| Crystal | Case | Functional | Remark | Result |
|---|---|---|---|---|
| Ruddlesden-Popper-type Ca3Zr2O7 | Cmc21, zero stress, ideal RP cell axes, a ≤ b | PBEsol on r2SCAN+rVV10 geometries | not checked against measurements | mean Born dynamical charge of oxygen in the a direction -2.65 e; average Born effective charge of O along the b axis -2.65 e; site-averaged BEC of O along c -2.55 e |
| (100)-oriented TiO2/HfO2 superlattice in the rutile structure | period of 3 + 1 cation planes, relaxed to zero stress, P2, referred to the parent rutile axes | PBEsol on r2SCAN+rVV10 geometries | not checked against measurements | mean Born dynamical charge of oxygen in the a direction -3.00 e; average Born effective charge of O along the b axis -3.02 e; site-averaged BEC of O along c -3.42 e |
| perovskite-type CaZrO3 | -2% biaxial strain in the (110) film plane, Pnma symmetry, axes of the pseudocubic cell with a ≤ b | PBEsol on r2SCAN+rVV10 geometries | not checked against measurements | mean Born dynamical charge of oxygen in the a direction -2.76 e; average Born effective charge of O along the b axis -2.76 e; site-averaged BEC of O along c -2.70 e |
| anatase TiO2 with 1 Ca for Ti and 2 F for O in 16 formula units | lowest arrangement found, stress-free, space group P-4m2, the ideal anatase cell's axes a ≤ b | PBEsol on r2SCAN+rVV10 geometries | not checked against measurements | mean Born dynamical charge of oxygen in the a direction -3.09 e; average Born effective charge of O along the b axis -3.09 e; site-averaged BEC of O along c -2.83 e; mean Born dynamical charge of fluorine in the a direction -2.15 e; average Born effective charge of F along the b axis -2.15 e; site-averaged BEC of F along c -0.92 e |
| perovskite SrTiO3 | (110) film at -0.5% biaxial strain, space group Cm, pseudocubic axes a ≤ b | PBEsol on r2SCAN+rVV10 geometries | not checked against measurements; its symmetry isn't settled | mean Born dynamical charge of oxygen in the a direction -3.26 e; average Born effective charge of O along the b axis -3.26 e; site-averaged BEC of O along c -3.28 e |
| (P, N) co-doped rutile TiO2 with 2 P replacing Ti and 2 N replacing O in 8 formula units | lowest-energy config. found, stress = 0, SG C2, ideal rutile axes, a ≤ b | PBEsol on r2SCAN+rVV10 geometries | not checked against measurements; the rutile cell is partly reconstructed | mean Born dynamical charge of oxygen in the a direction -2.26 e; average Born effective charge of O along the b axis -2.26 e; site-averaged BEC of O along c -3.19 e; mean Born dynamical charge of nitrogen in the a direction -2.86 e; average Born effective charge of N along the b axis -2.86 e; site-averaged BEC of N along c -2.95 e |
| a (111) superlattice of perovskite SrTiO3 and BaZrO3 | 3 and 1 cation planes in turn, stress-free, space group R3, pseudocubic axes a ≤ b ≤ c | PBEsol on r2SCAN+rVV10 geometries | not checked against measurements | mean Born dynamical charge of oxygen in the a direction -3.17 e; average Born effective charge of O along the b axis -3.17 e; site-averaged BEC of O along c -3.17 e |
| 8-formula-unit anatase TiO2 supercell with 1 Si substituted for Ti | (101) film at -2% biaxial strain, space group Cm, the ideal anatase cell's axes | PBEsol on r2SCAN+rVV10 geometries | not checked against measurements | mean Born dynamical charge of oxygen in the a direction -2.96 e; average Born effective charge of O along the b axis -3.09 e; site-averaged BEC of O along c -2.67 e |
| perovskite-type CaTiO3 | -2% biaxial strain in the (110) film plane, Pnma symmetry, axes of the pseudocubic cell with a ≤ b | PBEsol on r2SCAN+rVV10 geometries | not checked against measurements | mean Born dynamical charge of oxygen in the a direction -3.11 e; average Born effective charge of O along the b axis -3.11 e; site-averaged BEC of O along c -3.17 e |
| rutile cell of 8 TiO2 formula units in which tin replaces 1 of the titanium atoms | pseudomorphic (101) film on IrO2, P-1 phase, ideal rutile frame | PBEsol on r2SCAN+rVV10 geometries | not checked against measurements; for one orientation of the dopants | mean Born dynamical charge of oxygen in the a direction -3.10 e; average Born effective charge of O along the b axis -2.95 e; site-averaged BEC of O along c -3.56 e |
| perovskite-type BiAlO3 | fully relaxed, R3c, pseudocubic setting, a ≤ b ≤ c | PBEsol on r2SCAN+rVV10 geometries | not checked against measurements | mean Born dynamical charge of oxygen in the a direction -2.66 e; average Born effective charge of O along the b axis -2.66 e; site-averaged BEC of O along c -2.66 e |
| (La, Al) co-substituted perovskite SrTiO3 (1 La on Sr sites and 1 Al on Ti sites per 4 formula units) | minimum-energy configuration among those tried, (110) film, biaxial strain ε∥ = 0%, SG P1, apc ≤ bpc | PBEsol on r2SCAN+rVV10 geometries | not checked against measurements; for one orientation of the dopants; its symmetry isn't settled | mean Born dynamical charge of oxygen in the a direction -2.90 e; average Born effective charge of O along the b axis -2.97 e; site-averaged BEC of O along c -2.98 e |
| Ruddlesden-Popper-type Sr5Ti4O13 | (001) film at +1% biaxial strain, space group Cmc21, the ideal Ruddlesden-Popper cell's axes a ≤ b | PBEsol on r2SCAN+rVV10 geometries | not checked against measurements; its symmetry isn't settled | mean Born dynamical charge of oxygen in the a direction -3.07 e; average Born effective charge of O along the b axis -3.07 e; site-averaged BEC of O along c -3.01 e |
| perovskite-type LaAlO3 | (111) epilayer with +2% biaxial strain, sp. gr. R-3c, pseudocubic a ≤ b ≤ c | PBEsol on r2SCAN+rVV10 geometries | not checked against measurements | mean Born dynamical charge of oxygen in the a direction -2.45 e; average Born effective charge of O along the b axis -2.45 e; site-averaged BEC of O along c -2.45 e |
| rutile TiO2 with 2 La for Ti and 1 O vacancy in 8 formula units | lowest arrangement found, (001) film at 0% biaxial strain, space group P1, the ideal rutile cell's axes a ≤ b | PBEsol on r2SCAN+rVV10 geometries | not checked against measurements; the rutile cell is partly reconstructed | mean Born dynamical charge of oxygen in the a direction -2.44 e; average Born effective charge of O along the b axis -2.51 e; site-averaged BEC of O along c -2.83 e |
| 8-formula-unit anatase TiO2 supercell with 4 Ce substituted for Ti | space group P21, single quasi-random configuration, relaxed stress-free cell, referred to ideal anatase axes with a ≤ b | PBEsol on r2SCAN+rVV10 geometries | not checked against measurements; the anatase cell is probably only metastable; the anatase cell is partly reconstructed | mean Born dynamical charge of oxygen in the a direction -2.69 e; average Born effective charge of O along the b axis -2.70 e; site-averaged BEC of O along c -2.79 e |